Calculated properties

CrMnCa2F10 (P-1), at p = 6 GPa by HSE03 -> net magnetization 0.50 μB/atom
NiPt2Fe2Mn (P4/mmm) by revTPSS (remark: not the ground state) -> net magnetization 1.86 μB/atom
Gd3Zr2AlSn3 (P63/mcm) by PBE+U -> net magnetization 2.60 μB/atom
CsCl-type iron monoaluminide by LDA -> net magnetization 0.29 μB/atom
CdZnCe (P-62m) by rMS-RPBEl (remark: doubtful) -> net magnetization 0.32 μB/atom
double perovskite CrSr2SbO6 (C2/m), 120° spiral spin structure by GGA-PBEsol -> net magnetization 0.00 μB/atom
rhombohedral bismuth ferrite (R3c), -2% isotropic strain within the (11-20) plane by HISS -> net magnetization 0.00 μB/atom [measured: BiFeO3 (perovskite): saturation moment per atom 0.01 μB (in a saturating field, 5 K, weak ferromagnetism of canted antiferromagnet, epitaxial film, SQUID magnetometry)]
AlCu6Ti5 (Immm) by optB88-vdW -> net magnetization 0.33 μB/atom
TiCo4Pt3 (I4/mmm), at 9 GPa by GAM (remark: doubtful) -> net magnetization 0.79 μB/atom
CsCl-type RhMn by WC -> net magnetization 2.04 μB/atom
TiNbO4 (I-4m2) by GGA-PBEsol -> net magnetization 0.09 μB/atom
Co3Cr2 (I4/mmm) by MS-PBEl (remark: doubtful) -> net magnetization 0.50 μB/atom
PuAl (P4/mmm) by r²SCAN -> net magnetization 2.87 μB/atom
Ni5Co2Cu5 (C2/m) by GGA-PBEsol -> net magnetization 0.46 μB/atom
Ni2CoAgIn2 (Amm2), on the lattice of Ni2AuAgIn2 by BEEF-vdW -> net magnetization 0.36 μB/atom
Mo5Mn4Ta (P4/mmm) by LDA -> net magnetization 0.41 μB/atom
Sn2Co4MnTi (P4/nmm) by LDA -> net magnetization 0.85 μB/atom
CoRuNi16 (C2/m) by r²SCAN -> net magnetization 0.83 μB/atom
TaCrIr6 (P4/mmm) by HSE06 -> net magnetization 0.20 μB/atom
AlCrRh4Ga2 (P4/mmm), at 6 GPa by GGA-PBEsol -> net magnetization 0.00 μB/atom
CrBaS2 (P4/nmm), ↑↑↓↓ spin order by HSE06 -> net magnetization 0.00 μB/atom
MnAg2Ga (P4/mmm), on the lattice of MnCu2Ga by r²SCAN -> net magnetization 0.00 μB/atom
HfMnSb2 (P-3m1) by r²SCAN+SOC -> net magnetization 1.06 μB/atom
Pd2RhFe (P4/mmm) by v2-sregTM -> net magnetization 1.16 μB/atom
Cr2MnSiSe6 (R3), -1% isotropic strain within the (0001) plane by LDA -> net magnetization 1.08 μB/atom
In2PbFeCl6 (R-3) by r²SCAN -> net magnetization 0.40 μB/atom
Mo4CrMn3 (P4/mmm), +1% biaxial strain in the (001) plane by mBEEF (remark: doubtful) -> net magnetization 0.59 μB/atom
CoFeSi (Pnma), at p = 5 GPa by GGA-PBEsol -> net magnetization 0.19 μB/atom
Mn2Fe5In (I4/mmm), on the lattice of Mn2Fe5Al by GGA-PBEsol (remark: doubtful) -> net magnetization 1.21 μB/atom
In2NiO4 (Fd-3m), ferromagnetic by MVS -> net magnetization 0.29 μB/atom
V3WO8 (Cmmm) by r²SCAN -> net magnetization 0.42 μB/atom
FePt2Ni (P4/mmm), +1.5% biaxial strain in the (001) plane by r²SCAN+SOC -> net magnetization 1.28 μB/atom